{"compound": "(110)-oriented silicon with hydrogen surface termination outside the reaction site", "system": "band of the Si-Cl stretch of Cl bonded to Si (mixed with the motion of the slab's own bonds; one mode per cell) at the reacting site after the step SiHCl3(g) → SiHCl2* + Cl* (at two bonded surface atoms (bare Si and bare Si)), 1.3 nm² cell", "method": "r²SCAN+rVV10", "remark": "the product may have lower forms", "harm. freq. [cm⁻¹]": 515, "harmonic frequency with H replaced by D [cm⁻¹]": 526}
{"compound": "cobalt disilicide", "system": "close-packed B-type step (triangular microfacet) on the (111) surface, fluorite structure, unreconstructed, terrace ending in a whole Si-Co-Si layer, one layer high, from the vicinal (331) surface with terraces 7.6 Å wide, second lowest-energy edge termination in PBEsol at midway chemical potentials, whose least coordinated atom is Si with 4 neighbours, with 1 more Si atom per period than the crystal and its terraces would have", "method": "LDA on rescaled PBEsol geometries", "remark": "the same calculation in r2SCAN+rVV10 missed its lab check", "step energy per repeat unit at the midpoint of the pure-element chemical potential limits [meV]": 1348, "step energy per unit length at chemical potentials midway between the pure-element limits [meV/Å]": 360.6, "step energy per repeat unit under Co-rich conditions (Δμ_Co = 0 relative to elemental Co) [meV]": 1810, "step energy per repeat unit under Si-rich conditions (Δμ_Si = 0 relative to elemental Si) [meV]": 886}
{"compound": "Si₀.₅Ge₀.₅(100)(2×1) at 1 ML H coverage (one H on each dimer atom)", "system": "reaction AsH3 → AsH2* + H* (opening one of the surface's Si-Ge bonds), 1.22 nm² cell", "method": "ωB97M-V//r²SCAN+rVV10", "remark": "r2SCAN+rVV10 missed its lab check on barriers; one random arrangement of the alloy", "ETS − EIS, with the adsorbed state as initial state (IS) [eV]": 2.04, "transition-state energy relative to the separated reactants [eV]": 1.73}
{"compound": "the reaction AlH(CH3)2Cl* + Rh(CO)2* → Rh(CH3)(CO)2* + AlH(CH3)Cl* on Al/Rh-terminated RhAl(110)", "method": "harmonic transition-state theory on r²SCAN+rVV10//rev-vdW-DF2", "remark": "the same calculation in rev-vdW-DF2 missed its lab check on barriers; the barrier may be far too high, as the path may not begin at the reactant's lowest pose", "log10 of the reverse rate coefficient in s⁻¹ per surface site at 300 °C, for unit coverages of the reacting species": 3.0}
{"compound": "amorphous In-Ga-Zn-O (In:Ga:Zn = 3:1:2)", "system": "O atom (neighbours In at 2.08 Å (which has 6 O), In at 2.10 Å (5 O), In at 2.10 Å (5 O)), defect-free, quenched sample 4, 1 eV broadening, energy scale calibrated to ZnO's measured peak", "method": "r²SCAN with a full core hole", "remark": "not checked against measurements; a learned potential made the glass", "O K-edge absorption cross section at the 1st of 3 peaks [Mb]": 0.77, "σ_abs at O K-edge peak 2 of 3 [Mb]": 0.58, "photoabsorption cross-section σ at the 3rd of 3 O K-edge peaks [Mb]": 0.84}
{"compound": "attack of aqueous HF that severs the Zn–O bond of Zn(OH)(H₂O)₂–OGa(OH)₂(H₂O) (a molecular model of indium, gallium, zinc or tin oxides such as IGZO or ITO)", "system": "3 further explicit waters, etchant at 1 mol/L, a path on which the metal first binds the new group", "method": "ωB97M-V/SMD//B3LYP-D4", "remark": "this method missed its lab check; the metal has fewer neighbors than in many solids, so may react far more easily than its film; the metal may hold too few waters; ωB97M-V's barriers on metals are below measured ones; forms with a further bridge, which can be much lower, were left out", "gas-phase electronic contribution to ΔG‡ at 25 °C [kJ mol⁻¹]": 26.2, "ΔΔG‡_solv (continuum model, 25 °C) [kJ mol⁻¹]": -5.1, "ΔZPVE term in ΔG‡ (25 °C) [kJ mol⁻¹]": -0.3, "thermal contribution to the activation enthalpy (excluding zero-point energy) at 25 °C [kJ mol⁻¹]": -2.1, "entropic barrier −TΔS‡ at 25 °C [kJ mol⁻¹]": 4.7}
{"compound": "4H-SiC", "space_group": "P63mc", "system": "Ir on Si's site, in its lowest form at each charge", "method": "DD-r²SCAN", "remark": "not checked against measurements", "relaxation volume ΔV_rel of the 0 charge state [Å^3]": 6.1, "rate of change of formation energy with (001) in-plane biaxial tensile strain at charge 0 [meV/%]": -104, "strain coefficient of the formation energy for uniaxial stress along [100], tension positive, charge state q = 0 [meV/%]": -42}
{"compound": "niobium trialuminide", "space_group": "I4/mmm, tetragonal", "system": "hydrogen diffusing interstitially, at the highest saddle for diffusion in three dimensions, H next to 2 Al", "method": "r2SCAN", "d_min(H-Al) [Å]": 1.67, "separation of the hydrogen atom from the closest ideal H-neighboring aluminum lattice site [Å]": 1.44, "jump length λ of the hydrogen atom [Å]": 1.84}